Computed values

(3 1 0) cubic Ta$_2$ZnN$_4$ surface in Fd$\bar{3}$m, no. 227; r²SCAN; γ$_{surf}$ 1.8 J m-2
(12$\bar{3}$0) hexagonal Mo$_3$CsTe$_3$ surface in P6$_3$/m, no. 176; r2SCAN+rVV10; γ$_{surf}$ 0.3 J m-2
(0 1 0) monoclinic Ta$_{12}$Bi$_3$LuO$_{36}$ surface in Cm, no. 8; r²SCAN (remark: perhaps lowered by a distortion); γ$_{surf}$ 1.0 J m-2
(3$\bar{1}$$\bar{2}$1) rhombohedral Ir$_3$Se$_8$ surface in R$\bar{3}$, no. 148; r2SCAN+rVV10; γ$_{surf}$ 1.0 J m-2
IrAsSe in P213, (210) surface; r²SCAN (remark: may be polar); γ$_{surf}$ 1.7 J m-2
(2 1 1) cubic Al$_{16}$Pd$_7$Zr$_6$ surface in Fm$\bar{3}$m, no. 225; r2SCAN+rVV10; γ$_{surf}$ 2.1 J m-2
(1 1 1) CrB-type yttrium monosilicide surface in Cmcm, no. 63; r²SCAN; γ$_{surf}$ 1.2 J m-2
(2 0 $\bar{3}$) monoclinic V$_4$Ni$_2$O$_9$ surface in Cc, no. 9; r²SCAN; γ$_{surf}$ 1.2 J m-2
Sr2YSbO6 in P21/c, (001) surface; r²SCAN; γ$_{surf}$ 1.2 J m-2
(1 3 0) orthorhombic Ga$_{11}$Fe$_4$Mn$_9$ surface in Cmmm, no. 65; r²SCAN; γ$_{surf}$ 1.4 J m-2
(1 1 0) monoclinic TaNaSiO$_5$ surface in C2/c, no. 15; r²SCAN; γ$_{surf}$ 1.2 J m-2
(0 2 1) orthorhombic WBa$_3$N$_4$ surface in Pbca, no. 61; r²SCAN; γ$_{surf}$ 0.6 J m-2